| crystal | space group | method | result |
|---|---|---|---|
| LiMn(PO4)2 | P-1 | r2SCAN+U | electron effective mass along a direction 25° from [111] 1.2 m_0; me* at 21° from b 44 m_0 |
| Cs2TcOF5 | I4mm, #107 | r2SCAN shifted to the HSE06 gap | n(E ⊥ c) at 589 nm 1.63; refractive index at 589 nm for light polarized along c 1.70 |